First-principles data

formula, case, theory, theoretical band gap [eV], experiment
cubic In2Ge2O7, "ε_[111] = +1.2%, uniaxial", PBE, 1.1, unstrained In2Ge2O7 (C2/m): band gap 4.43 eV